According to DFT-HSE06, a neutral Fe-on-Nb antisite (site 1 of 5) in Nb14WFe in #123 (32-atom cell) has a D(E) averaged from about 0.4 eV below to about 0.4 eV above E_F of 0.872 states/eV per atom.

At the DFT-r2SCAN level, a F atom occupying a N lattice site (next to 6 V) in ZrTi2V2N5 in #166 (1 in 20) (remark: doubtful: the cells may be in different spin or electronic states, so their differences needn't come from the stated change) shows a D(E) averaged from about 0.4 eV below to about 0.4 eV above E_F of 0.455 states/eV per atom.

At the DFT-PBEsol level, a neutral C vacancy (site 2 of 2) in Sc3TaNb2C6 in C2/m (36-atom cell) shows a D(E) averaged from about 0.4 eV below to about 0.4 eV above E_F of 0.225 states/eV per atom.

According to optPBE-vdW, Y2Cu3GaGe4 in #21 has a D(E) averaged from about 0.4 eV below to about 0.4 eV above E_F of 0.232 states/eV per atom.